First-principles data

At the LDA level, a sheet of PAsO4 (Pnma) (2 layers) shows a valence band maximum below the vacuum level of 9.02 eV. At the PBEsol level, the (100) surface of Ni3Fe (I4/mmm) (5.2 Å film) shows a D(E) averaged from about 0.2 eV below to about 0.2 eV above EF of 1.210 states/eV per atom, a spin polarization P close to the Fermi level of -69.70 % and a largest single-site spin moment (m_max) of 3.019 Bohr magnetons.